First-principles data

1. Cu1 Na1 S3 Ti1 in No. 62: r2SCAN volume 18.4 Å^3/atom